DFT results

Compound, System, Functional, Remark, Result
surface reaction CH3C(O)CHCHCHCH_ads → CH3C(O)CHCHCHC_ads + H_ads on single-crystal Ru(0001), -, harmonic transition-state theory on r2SCAN+rVV10//rev-vdW-DF2, the same calculation in rev-vdW-DF2 missed its lab check on barriers, "log10 of the forward rate constant in s⁻¹ (200 °C) 11.4; log10 of the forward rate constant in s⁻¹ (300 °C) 11.7; log10 of the forward rate constant in s⁻¹ (400 °C) 11.9; log10 of the backward rate constant in s⁻¹ (300 °C, per site at unit coverages) 8.2"
bond-breaking step that turns adsorbed C2H6 into adsorbed C2H5 plus hydrogen adatom on Al/Rh-terminated RhAl(110), -, harmonic transition-state theory on RPBE//rev-vdW-DF2, "the reactant is unbound in this method, so this means little", log10 of the forward rate constant in s⁻¹ (200 °C) 2.2; log10 of the forward rate constant in s⁻¹ (300 °C) 3.9; log10 of the forward rate constant in s⁻¹ (400 °C) 5.1
surface reaction Al(CH3)2Cl(ads) + TiI4(ads) → Al(CH3)2ClI(ads) + TiI3(ads) on Al-terminated Al3Ti(110), -, harmonic transition-state theory on rev-vdW-DF2, "this method missed its lab check on barriers; an adsorbate has partly split; close to its periodic image, so may depend on the cell's size; only an estimate, as no saddle converged", "log10 of the forward rate constant in s⁻¹ (200 °C, per site at unit coverages) 9.5; log10 of the forward rate constant in s⁻¹ (300 °C, per site at unit coverages) 9.9; log10 of the forward rate constant in s⁻¹ (400 °C, per site at unit coverages) 10.2"
bond-breaking step that turns adsorbed CH3CHCH2 into adsorbed CH3CHCH plus hydrogen adatom on Co/Si-terminated CoSi2(110), -, harmonic transition-state theory on optB88-vdW//rev-vdW-DF2, "the same calculation in rev-vdW-DF2 missed its lab check on barriers; the barrier may be too low, as DFT didn't follow the whole path", "log10 of the forward rate constant in s⁻¹ (200 °C) 2.9; log10 of the forward rate constant in s⁻¹ (300 °C) 4.6; log10 of the forward rate constant in s⁻¹ (400 °C) 5.9; log10 of the backward rate constant in s⁻¹ (300 °C, per site at unit coverages) 6.3; log10 of the reaction probability per collision from the gas (300 °C) -1.1"
reaction step from WO2Cl2* and BH2* to WO2Cl* and BH2Cl* on the W(110) facet, -, harmonic transition-state theory on optB88-vdW//rev-vdW-DF2, the same calculation in rev-vdW-DF2 missed its lab check on barriers; a pose with a barely broken bond is lower; an earlier saddle may be higher, "log10 of the forward rate constant in s⁻¹ (200 °C, per site at unit coverages) 5.9; log10 of the forward rate constant in s⁻¹ (300 °C, per site at unit coverages) 7.0; log10 of the forward rate constant in s⁻¹ (400 °C, per site at unit coverages) 7.7"
"cleavage of iodine from surface-bound SiFI3, with SiFI2 and I both staying adsorbed, on tetragonal MoSi2(112) terminated by silicon", -, harmonic transition-state theory on rev-vdW-DF2, this method missed its lab check on barriers; an adsorbate has partly split, log10 of the forward rate constant in s⁻¹ (200 °C) 11.9; log10 of the forward rate constant in s⁻¹ (300 °C) 11.9; log10 of the forward rate constant in s⁻¹ (400 °C) 12.0
CH3C(CH2)NC(CH3)NCCH3* → CH3CNC(CH3)NC(CH2)CH2* + H* step on the Ni-terminated δ-Ni2Si(100) slab (axes b < a < c), -, harmonic transition-state theory on optB88-vdW//rev-vdW-DF2, the same calculation in rev-vdW-DF2 missed its lab check on barriers, "log10 of the forward rate constant in s⁻¹ (200 °C) 4.7; log10 of the forward rate constant in s⁻¹ (300 °C) 6.1; log10 of the forward rate constant in s⁻¹ (400 °C) 7.2; log10 of the backward rate constant in s⁻¹ (300 °C, per site at unit coverages) 8.4"
the reaction Ti(CH3CH(CH3)O)3(NH)* → Ti(CH3CH(CH3)O)3* + NH* on N/Ti-terminated TiN(100), -, harmonic transition-state theory on rev-vdW-DF2, this method missed its lab check on barriers, "log10 of the forward rate constant in s⁻¹ (200 °C) -10.7; log10 of the forward rate constant in s⁻¹ (300 °C) -6.5; log10 of the forward rate constant in s⁻¹ (400 °C) -3.5; log10 of the backward rate constant in s⁻¹ (300 °C, per site at unit coverages) 7.7"
bond-breaking step that turns adsorbed AlH(CH3)2Br into adsorbed AlH(CH3)2 plus bromine adatom on Al/Sc-terminated Al3Sc(111), -, harmonic transition-state theory on RPBE//rev-vdW-DF2, "no saddle, as the path falls straight to the products", "log10 of the forward rate constant in s⁻¹ (200 °C) 10.3; log10 of the forward rate constant in s⁻¹ (300 °C) 10.5; log10 of the forward rate constant in s⁻¹ (400 °C) 10.7; log10 of the backward rate constant in s⁻¹ (300 °C, per site at unit coverages) 9.4"
bond-breaking step that turns adsorbed CH3CH2CH2C into adsorbed CH3CH2CHC plus hydrogen adatom on Ni/Si-terminated NiSi(111), -, harmonic transition-state theory on rev-vdW-DF2, this method missed its lab check on barriers, "log10 of the forward rate constant in s⁻¹ (200 °C) 6.4; log10 of the forward rate constant in s⁻¹ (300 °C) 7.5; log10 of the forward rate constant in s⁻¹ (400 °C) 8.3; log10 of the backward rate constant in s⁻¹ (300 °C, per site at unit coverages) 4.5"
the reaction CH3C(CH)(CH3)NH2* → CH3C(C)(CH3)NH2* + H* on Rh(111), -, harmonic transition-state theory on RPBE//rev-vdW-DF2, -, "log10 of the forward rate constant in s⁻¹ (200 °C) 9.8; log10 of the forward rate constant in s⁻¹ (300 °C) 10.4; log10 of the forward rate constant in s⁻¹ (400 °C) 10.8; log10 of the backward rate constant in s⁻¹ (300 °C, per site at unit coverages) 7.6"
reaction Co(CH3C(O)CHC(CH2)O)(acac)2* → Co(acac)2* + CH3C(O)CHC(CH2)O* on Co/Si-terminated CoSi(100), acac: acetylacetonate, harmonic transition-state theory on optB88-vdW//rev-vdW-DF2, "the same calculation in rev-vdW-DF2 missed its lab check on barriers; the barrier may be too low, as DFT didn't follow the whole path; the barrier may be far too high, as the path may not begin at the reactant's lowest pose", "log10 of the forward rate constant in s⁻¹ (200 °C) 6.1; log10 of the forward rate constant in s⁻¹ (300 °C) 7.5; log10 of the forward rate constant in s⁻¹ (400 °C) 8.5; log10 of the backward rate constant in s⁻¹ (300 °C, per site at unit coverages) 3.1"
reaction HMe-amd* → Me-amd* + H* on Si-terminated NiSi2(111), "HMe-amd: N,N'-dimethylacetamidine, Me-amd: N,N'-dimethylacetamidinate", harmonic transition-state theory on rev-vdW-DF2, this method missed its lab check on barriers, "log10 of the forward rate constant in s⁻¹ (200 °C) 6.6; log10 of the forward rate constant in s⁻¹ (300 °C) 7.6; log10 of the forward rate constant in s⁻¹ (400 °C) 8.4; log10 of the backward rate constant in s⁻¹ (300 °C, per site at unit coverages) 4.6; log10 of the reaction probability per collision from the gas (300 °C) 0.0"
surface reaction CH3N(C)CH2C_ads → CH3N(C)CHC_ads + H_ads on single-crystal Ni(111), -, harmonic transition-state theory on r2SCAN+rVV10//rev-vdW-DF2, the same calculation in rev-vdW-DF2 missed its lab check on barriers, "log10 of the forward rate constant in s⁻¹ (200 °C) 4.6; log10 of the forward rate constant in s⁻¹ (300 °C) 6.0; log10 of the forward rate constant in s⁻¹ (400 °C) 7.0; log10 of the backward rate constant in s⁻¹ (300 °C, per site at unit coverages) 4.4"
reaction Cu(hfac)2* → Cu(CF3C(O)CC(CF3)O)(hfac)* + H* on Al-terminated θ-CuAl2(001) precovered with 15.9 Al per nm², "1.83 nm² cell, hfac: hexafluoroacetylacetonate", harmonic transition-state theory on RPBE//rev-vdW-DF2, "it may split as it lands; only an estimate, as no saddle converged; may be too fast, as any rise to the separated fragments isn't counted", log10 of the forward rate constant in s⁻¹ (200 °C) -10.3; log10 of the forward rate constant in s⁻¹ (300 °C) -6.2; log10 of the forward rate constant in s⁻¹ (400 °C) -3.2
bond-breaking step that turns adsorbed AlH(CH3)2Cl into adsorbed Al(CH3)2Cl plus hydrogen adatom on Al/Co-terminated CoAl(110), -, harmonic transition-state theory on r2SCAN+rVV10//rev-vdW-DF2, "the same calculation in rev-vdW-DF2 missed its lab check on barriers; the barrier may be too low, as DFT didn't follow the whole path; the slab's lower magnetic state isn't used", "log10 of the forward rate constant in s⁻¹ (200 °C) 8.4; log10 of the forward rate constant in s⁻¹ (300 °C) 9.0; log10 of the forward rate constant in s⁻¹ (400 °C) 9.5; log10 of the backward rate constant in s⁻¹ (300 °C, per site at unit coverages) 6.5"